Simulation summary

Crystal & System & Method & Remark & BE(Mg 2p3/2) relative to E$_{vac}$ of the surface prior to adsorption (single-line experimental calibration) [eV] \\
\hline
MgO(100) (clean surface) & surface Mg atom (bonded to 5 O, and to F of the adsorbate; level with the adsorbate-free surface's top heavy atom; one of 2 alike) beside intact adsorbed BF3, coverage = 0.71/nm2 & r2SCAN ΔSCF on r2SCAN+rVV10 geometries & its lab check passed, but had no case like this; its calibration, in a metal, may not carry over & 53.96 \\